PBEsol gives a neutral vacant La site (Va_La) in LaMnSi2 (lanthanum manganese silicide) (Cmcm) (32-atom cell) an avg. 1NN radial relaxation around the defect (+ outward, − inward) of -0.040 Å and a maximum host-atom displacement Δr_max of 0.102 Å.
PBEsol gives a neutral Ag vacancy in chalcopyrite AgGaS2 (I-42d) (32-atom cell) an avg. 1NN radial relaxation around the defect (+ outward, − inward) of -0.153 Å and a maximum host-atom displacement Δr_max of 0.168 Å.
r2SCAN gives a neutral vacant Mg site (Va_Mg) (site 2 of 2) in Mg5ZnO6 (magnesium zinc oxide) (P31m) (36-atom cell) an avg. 1NN radial relaxation around the defect (+ outward, − inward) of 0.237 Å and a maximum host-atom displacement Δr_max of 0.275 Å.
PBE gives a neutral vacant N site (Va_N) (site 2 of 4) in ordered W0.5Mo0.5N (P3m1) (32-atom cell) an avg. 1NN radial relaxation around the defect (+ outward, − inward) of -0.011 Å and a maximum host-atom displacement Δr_max of 0.074 Å.
r2SCAN predicts that a neutral vacant Se site (Va_Se) (site 2 of 3) in Cd6SSe5 (R3) (24-atom cell) has an avg. 1NN radial relaxation around the defect (+ outward, − inward) of -0.316 Å and a maximum host-atom displacement Δr_max of 0.753 Å.
r2SCAN gives a neutral vacant Ti site (Va_Ti) (site 2 of 2) in Ti4MoN5 (titanium molybdenum nitride) (C2/m) (30-atom cell) an avg. 1NN radial relaxation around the defect (+ outward, − inward) of 0.063 Å and a maximum host-atom displacement Δr_max of 0.114 Å.
PBE predicts that a neutral vacant P site (Va_P) (next to 2 Nb and 4 Ta) in ordered Ta0.5Nb0.5P (Imm2) (36-atom cell) has an avg. 1NN radial relaxation around the defect (+ outward, − inward) of 0.008 Å and a maximum host-atom displacement Δr_max of 0.050 Å.
r2SCAN predicts that a neutral vacant O site (Va_O) (4-fold site) in polar orthorhombic zirconium(IV) oxide (24-atom cell) has an avg. 1NN radial relaxation around the defect (+ outward, − inward) of 0.000 Å and a maximum host-atom displacement Δr_max of 0.079 Å.
PBE+D3(BJ) predicts that a neutral vacant Se site (Va_Se) (site 2 of 3) in ordered InSe0.75S0.25 (P3m1) (32-atom cell) has an avg. 1NN radial relaxation around the defect (+ outward, − inward) of -0.267 Å and a maximum host-atom displacement Δr_max of 0.272 Å.
PBEsol gives a neutral vacant Ge site (Va_Ge) (next to 4 Ge) in Ge5Si (Cm) (under +1% of biaxial strain in the (001) plane, 30-atom cell) an avg. 1NN radial relaxation around the defect (+ outward, − inward) of -0.341 Å and a maximum host-atom displacement Δr_max of 0.424 Å.
LDA gives a neutral vacant N site (Va_N) (site 2 of 8) in GeN4Si2 (Pm) (28-atom cell) an avg. 1NN radial relaxation around the defect (+ outward, − inward) of -0.105 Å and a maximum host-atom displacement Δr_max of 0.290 Å.
PBEsol gives a neutral vacant O site (Va_O) (site 1 of 6) in ordered Ga0.5Al1.5O3 (Cm) (30-atom cell) an avg. 1NN radial relaxation around the defect (+ outward, − inward) of -0.045 Å and a maximum host-atom displacement Δr_max of 0.217 Å.